ordered WS0.5Se1.5 (space group P-3m1, trigonal), P-3m1 ordered phase, 5% dissimilar pairs
functional: LDA (VWN)
calculated bandgap energy: 0.5 eV

Al6As2PSb3 (space group Cm, monoclinic), +1.5% shear, axes [100] and [010]
functional: PBE+D3(BJ)
calculated minimum direct band gap: 0.400 eV